crystal  theory  remark  result
P6322 BaAl2O4(0001) on I-42d CaGeN2(101)  r2SCAN+rVV10  -  interface separation energy 2.37 J/m^2; closest atomic contact across the interface 1.91 Å; interface dipole potential 1.64 eV
film of Pt(110) [Fm-3m] on AgGaSe2(101) [I-42d], coincidence cell 3  r2SCAN+rVV10  this method failed a lab check: work of separation  interface separation energy 2.01 J/m^2
Fm-3m Ag(100) on P4/nmm BiOCl(001)  r2SCAN+rVV10  this method failed a lab check: work of separation  interface separation energy 0.451 J/m^2
film of Pt(110) [Fm-3m] on W(110) [Im-3m]  r2SCAN+rVV10  -  interface separation energy 5.53 J/m^2; closest atomic contact across the interface 2.56 Å; ΔΦ (film relative to the substrate) 0.510 eV